TaHf7 (I4/mmm) by PBEsol → calculated density 14.22 g/cm³, mean NN distance 2.984 Å, cell parameter a 5.155 Å, lattice constant c 12.57 Å, average of the 8 shortest interatomic distances from the Hf site 3.015 Å
Al6N2P3As (P3m1) by LAK (remark: doubtful: the gap is so narrow that the bands may be crossed or inverted) → computed minimum direct energy gap 0.060 eV
FePd2Zn (I4/mmm, no. 139), two-up, two-down spin sequence by r2SCAN → net spin moment 0.0 μB per atom
CH7P7Se4 (Pc, no. 7) by EV93 (remark: doubtful) → direction-averaged hole mass mh (harmonic mean) 1.907 mₑ
Au7Ag2In2 (C2/m, no. 12), uniaxial [001] strain of +1%, laterally clamped by MACE-MPA-0 (machine-learned potential) → strain energy per atom 0.713 meV/atom, axial stress under uniaxial loading (tensile positive) 1.127 GPa
C8H8N18O8 (P-1, no. 2), (001) in-plane biaxial strain of +2% by HSE06+D3 → computed minimum direct energy gap 2.950 eV, direction-averaged hole mass mh (harmonic mean) 5.463 mₑ, strain energy per atom 0.330 meV/atom, avg. in-plane stress (+ = tension) 0.621 GPa
Ba4CuAgAu2O8 (I4/mmm, no. 139) by r2SCAN → density of states N(E) averaged over approximately EF ± 0.4 eV 0.618 states/eV per atom
Au2Cu3NiGa2 (Amm2, no. 38), at the lattice parameters of Au2Cu3NiSn2 by MACE-MPA-0 (machine-learned potential) → polycrystalline shear modulus in the Voigt-Reuss-Hill approximation 11.31 GPa, aggregate Young's modulus Y (VRH) 31.49 GPa, polycrystalline Poisson's ratio ν (Hill average) 0.392, polycrystalline longitudinal sound velocity 2.516 km s⁻¹, transverse elastic wave velocity in the polycrystal 1.059 km s⁻¹, ΘD (elastic) 141.2 K
ZrHfSnTe6 (P3m1, no. 156) by LDA → mean atomic volume 28 Å^3/atom
SnGe3O6 (R3) by HSE06 → electron band mass 1.29 mₑ
Ga2SeTe2 (Imm2, no. 44), ε_[100] = +1.5%, uniaxial by GLLB-SC → electron band mass 0.16 mₑ
Ti2Ru7 (Fmmm, no. 69) by BEEF-vdW → density of states N(E) averaged over approximately EF ± 0.2 eV 1.292 states/eV per atom
LaPtSbO6 (P312, no. 149) by r2SCAN (remark: doubtful) → electron band mass 2.79 mₑ
Ti5Ni6Al (Immm), on the lattice of Ti5Ru6Al by HSE12 → computed electronic band gap 0.0 eV
Ta3NbO10 (Cm) by HSE06 → computed electronic band gap 3.3 eV
Na2HgSiS3Se (Cm, no. 8) by PBEsol → computed minimum direct energy gap 1.629 eV
PbGeSi4N8 (Pm) by GFN1-xTB (tight binding) → mean atomic volume 13 Å^3/atom
Ca2CuF8 (C2/m), +3% biaxial strain in the (010) plane, other dimensions held by HSE06 → net spin moment 0.1 μB per atom
FeSi2 (iron disilicide) (P4/mmm, no. 123) by HSE06 (remark: doubtful: it includes the strain energy of another functional's geometry) → E_f 0.0 eV/atom [observed: formation enthalpy = -77.8 kJ/mol, or -0.269 eV/atom (tetragonal)]
PdPt5 (C2/m, no. 12), at 2.5 GPa by SG4 → density of states N(E) averaged over approximately EF ± 0.2 eV 1.733 states/eV per atom
MnFe3Ni3 (R3m, no. 160) by SevenNet-0 (machine-learned potential) → polycrystalline shear modulus in the Voigt-Reuss-Hill approximation 45.66 GPa, aggregate Young's modulus Y (VRH) 129.5 GPa, elastic stiffness coefficient c11 375.9 GPa, elastic stiffness coefficient c12 201.6 GPa, elastic stiffness coefficient c13 181.3 GPa, elastic stiffness coefficient c33 498.3 GPa
TiPtS2Se2 (Pm) by HSE06+D3(BJ) → computed minimum direct energy gap 0.942 eV
Y5ScNi2Zn4 (C2/m, no. 12) by HSE12s → computed electronic band gap 0.0 eV
In3AlAs2Sb2 (Pmm2, no. 25) by N12 → ΘD (elastic) 238.5 K